crystal; space group; case; method; remark; third- to second-order force ratio F3/F2 in percent at classical thermal displacements; four-phonon percentage of the total scattering rate of heat-carrying phonons; percentage contribution of tunneling to thermal conductivity
LiErP4O12; C2/c; at 600 K; r2SCAN meta-GGA; -; 18; 22; 35
cubic Fe4MnZnO8; F-43m, no. 216; temperature: 300 K; r2SCAN+U; -; 17; 4; 3
tetragonal AlGaZnTe4; I-4, no. 82; temperature: 600 K; r2SCAN+rVV10; -; 27; 15; 3
Ag2ZnGeTe4; I-4; at 300 K; r2SCAN+rVV10; -; 23; 27; 7
tetragonal GaInAg2Te4; I-4, no. 82; temperature: 300 K; r2SCAN+rVV10; -; 23; 27; 6
L12-ordered IrMn3; -; temperature: 600 K; r2SCAN meta-GGA; These force constants put the top of the spectrum at 283 cm⁻¹, where frozen waves give 303, so the fit is doubtful; 19; 11; 4
orthorhombic Ti2CaBaO6; Amm2, no. 38; temperature: 300 K; r2SCAN meta-GGA; -; 15; 8; 11
tetragonal GaPd2Zr2Sb; I-42d, no. 122; temperature: 600 K; r2SCAN meta-GGA; -; 20; 8; 5
triclinic BiK3O4; P-1, no. 2; temperature: 300 K; r2SCAN meta-GGA; -; 20; 17; 25
orthorhombic EuNaAsS4; Ama2, no. 40; temperature: 300 K; r2SCAN meta-GGA; -; 20; 22; 23
triclinic VCuO3F; P-1, no. 2; temperature: 600 K; r2SCAN meta-GGA; -; 22; 16; 26
monoclinic Sn3Ba2O8; C2/m, no. 12; temperature: 600 K; r2SCAN meta-GGA; -; 22; 7; 11
rhombohedral ZrMgN2; R-3m, no. 166; temperature: 600 K; r2SCAN meta-GGA; -; 17; 12; 6
cinnabar-type HgSe; P3221; at 300 K; r2SCAN+rVV10; -; 21; 25; 15
wurtzite GaAs; P63mc, no. 186; temperature: 300 K; r2SCAN meta-GGA; -; 16; 10; 0.00
cubic Ca3AsCl3; Pm-3m, no. 221; temperature: 600 K; r2SCAN+rVV10; -; 26; 36; 15